Calculated properties

Within ωB97M-V//ωB97X-D3(BJ), bond cleavage in gaseous IrO(OH)2⁻ yielding Ir(OH)2⁻ and a neutral O atom (remark: not checked against measurements; a ground state's spin is unsure) is found to have a dissociation energy at 0 K of 4.57 eV.
Within ωB97M-V//ωB97X-D3(BJ), the gas-phase dissociation VCl3(OEt)⁻ → VCl2(OEt)⁻ + Cl (remark: not checked against measurements) is found to have a dissociation energy at 0 K of 4.31 eV.